DFT results

orthorhombic Al₂GaInSb₄ [Amm2] / r2SCAN+D3(BJ) / calculated energy gap: 0.49 eV
orthorhombic As₂K₃Na₆P [Immm], -1.5% biaxial strain parallel to (010) / PBEsol / strain energy: 1.442 meV atom⁻¹ / average in-plane stress (tensile positive): -0.653 GPa
monoclinic strontium titanate (SrTiO₃) [P2₁/m], -3% uniaxial strain parallel to [001] / HSE06+BSE / Eb (lowest direct exciton): 1.776 eV / excitation energy of the lowest-lying bright excitonic state: 4.360 eV / n_BSE(589 nm): 1.959; vs lab value: unstrained SrTiO3 (Pm-3m): refractive index = 2.409 (single crystal, at 589 nm, Verneuil boule)
rhombohedral Al₂As₃In₃Sb₂ [R3m], +1% uniaxial strain parallel to [11̄00] / r2SCAN+D3(BJ)-ATM / strain energy: 0.657 meV atom⁻¹ / axial stress under uniaxial loading (tensile positive): 0.771 GPa
orthorhombic Al₂GaN₃ [Imm2] / r2SCAN+SOC / cell volume per atom: 10.7 Å3/atom
monoclinic nitrosyl chloride (NOCl) [P2₁/c] / HSE12 / calculated minimum direct band gap: 3.213 eV
orthorhombic Br₄NaTl₃ [Cmmm] / r2SCAN / unit-cell parameter a: 9.319 Å / b-axis lattice constant: 13.05 Å / unit-cell parameter c: 4.576 Å / ρ: 5.704 g/cc / ⟨dNN⟩: 3.183 Å / shortest Na–neighbor distance in the first coordination shell: 3.088 Å
orthorhombic Ge₃O₈Si [Cmmm] / PET-OMAD-S (machine-learned potential) (remark: without LO-TO splitting) / highest-frequency Γ mode without LO–TO splitting: 835 cm⁻¹
Sr4Au4In3Ag [P1] / PET-OMAD-S (machine-learned potential) / cell volume per atom: 25.5 Å3/atom
YVN2 [P63/mmc] / PET-OMat-S (machine-learned potential) / bulk modulus K: 200 GPa
orthorhombic AuCo₂Zr₂ [Immm] / LDA / magnetic moment: 0.00 μ_B/atom
hexagonal NbRu₇ [P6̄m2] / PBEsol / cell volume per atom: 13.8 Å3/atom
trigonal NiRu [P3m1] / r2SCAN / formation enthalpy: 0.19 eV atom⁻¹
orthorhombic CrIrNiPt [Pmmm] / PBEsol / electronic density of states near the Fermi level (within about 0.2 eV): 1.317 states/eV per atom / Fermi-surface average of vF: 2.512 10⁵ m/s / spin polarisation in the vicinity of the Fermi level: 49.88 % / Voigt–Reuss–Hill shear modulus: 140.3 GPa / Young's modulus (Voigt–Reuss–Hill average): 359.1 GPa / largest atomic spin magnetic moment: 2.099 Bohr magnetons
orthorhombic HgPb₃SeTe₃ [Amm2] / r2SCAN / lowest q = 0 optical phonon frequency ν_opt (minus sign if imaginary): 26.11 cm⁻¹
cubic P₃Sc₄Se [Pm3̄m] / BEEF-vdW / cell volume per atom: 19.2 Å3/atom